First-principles data

With AFQMC, we obtain for AlN [F-43m] a cohesive energy of 5.803 eV atom⁻¹. Experimentally, AlN (P63mc) has a cohesive energy of 5.76 eV per atom (heats of formation).